First-principles data

Ba2PtAuN [P4/mmm] | r2SCAN+rVV10 | stiffness coefficient c11: 104 GPa | stiffness coefficient c12: 28.9 GPa | stiffness coefficient c13: 40.5 GPa | stiffness coefficient c33: 246 GPa | stiffness coefficient c44: 21.4 GPa | stiffness coefficient c66: 19.2 GPa